DFT results

Sc₂AsSb (P4/mmm); LDA (VWN) (remark: doubtful: it includes the strain energy of another functional's geometry); energy per atom referenced to the P63/mmc structure 55.65 meV atom⁻¹
Y4Pt3Ga (Pmm2); r2SCAN; density of states N(E) averaged over approximately E_F ± 0.2 eV 0.660 states/eV per atom